| Formula | Symmetry | System | Functional | δ(Sb) relative to InSb [mm/s] | Nuclear quadrupole coupling constant of antimony [mm/s] | Main component Vzz of the EFG tensor at Sb [×10²¹ V/m²] | Quadrupole asymmetry parameter for antimony |
|---|---|---|---|---|---|---|---|
| Y₆SbS₄ | Cmcm, no. 63 | 121Sb nuclear gamma resonance (NGR) spectrum | r²SCAN | 1.67 | 6.17 | -14.1 | 0.68 |
| RbSbS₂O₈ | R32, no. 155 | 121Sb nuclear gamma resonance (NGR) spectrum | r²SCAN | -12.84 | 1.58 | -3.61 | 0.00 |
| Y10Si3Sb3 | P-62m | 121Sb Mössbauer spectrum | r²SCAN | 1.65 | -4.20 | 9.58 | 0.25 |
| SrPt2SnSb | P4/nmm | 121Sb Mössbauer spectrum | r²SCAN | 1.51 | -0.70 | 1.59 | 0.00 |
| Al₄Au₃Sr₂Sb | P4̄m2, no. 115 | 121Sb nuclear gamma resonance (NGR) spectrum | r²SCAN | -0.83 | 8.94 | -20.4 | 0.00 |
| RhTi₆Sb₂ | P6̄2m, no. 189 | 121Sb nuclear gamma resonance (NGR) spectrum | r²SCAN | 2.09 | -2.62 | 5.98 | 0.00 |
| FrSbO₅H₄ | P1̄, no. 2 | 121Sb nuclear gamma resonance (NGR) spectrum | r²SCAN | 8.15 | -2.22 | 5.05 | 0.89 |
| Zr₂Sr₂Sb₂OF₂ | I4/mmm, no. 139 | 121Sb nuclear gamma resonance (NGR) spectrum | r²SCAN | 1.28 | 2.40 | -5.48 | 0.24 |